First-principles data

At the r²SCAN level, a BaPd2SbP(101) slab in #139 (Pd-terminated, with Ba beneath) shows a vacuum work function of 3.1 eV.

According to r²SCAN, an Y5Pt2Sb(101) slab in #140 (terminated by a half layer of Y, with Y and Pt beneath) has a shift of the outer Y atoms toward the vacuum, relative to the slab midplane of -0.16 angstrom.